First-principles data

We ran rev-vdW-DF2 on the reaction CH3CH2CH2* → CH3CH2CH* + H* on Ru/Si-terminated CsCl-type RuSi(110) (remark: this method missed its lab check) and found that its activation barrier from the adsorbed reactant is 0.69 eV.
We ran RPBE//rev-vdW-DF2 on the decomposition of surface-bound Mo(CH₃)Cl to surface-bound Mo(CH₃) and chlorine adatom on Mo(110) (remark: an earlier saddle may be higher) and found that its activation barrier from the adsorbed reactant is 0.47 eV.
We ran r2SCAN+rVV10//rev-vdW-DF2 on TaNF₂* dissociation to TaNF* + F* over ε-TaN(101̄1) with N termination (remark: the same calculation in rev-vdW-DF2 missed its lab check) and found that its activation barrier from the adsorbed reactant is 0.68 eV.
We ran rev-vdW-DF2 on the reaction SiICH3* → CH3* + SiI* on Si-terminated Mo3Si(110) (remark: this method missed its lab check) and found that its activation barrier from the adsorbed reactant is 1.37 eV.
When RuH(PF₂)₂(PF₃)₂* dissociation into RuH(PF₂)₂(PF₃)* and PF₃* on Ru(0001) is calculated with rev-vdW-DF2 (remark: this method missed its lab check; a bond is so stretched that an adsorbate may be little more than its pieces; the barrier may be far too high, as the path may not begin at the reactant's lowest pose; the path may not begin at the reactant's pose), the activation barrier from the adsorbed reactant is 0.47 eV.
When CH₃CH* dissociation into CH₃* and CH* on W(110) is calculated with r2SCAN+rVV10//rev-vdW-DF2 (remark: the same calculation in rev-vdW-DF2 missed its lab check), the activation barrier from the adsorbed reactant is 0.93 eV.
We ran rev-vdW-DF2 on the reaction Ru(acac)(CO)2* → Ru(acac)(CO)* + CO* on Al-terminated RuAl(100) (acac: acetylacetonate) (remark: this method missed its lab check) and found that its activation barrier from the adsorbed reactant is 1.63 eV.
When the surface reaction SiCl₃* → SiCl₂* + Cl* on the Si-terminated PtSi(011) surface (axes b < a < c) is calculated with r2SCAN+rVV10//rev-vdW-DF2 (remark: the same calculation in rev-vdW-DF2 missed its lab check), the activation barrier from the adsorbed reactant is 0.48 eV.